First-principles data

Compound	System	Functional	Emission bandwidth at 300 K for hole capture by a center of charge -1 [eV]
beta-Si3N4	zirconium-on-silicon substitution (ZrSi)	DD-RSH-CAM	0.70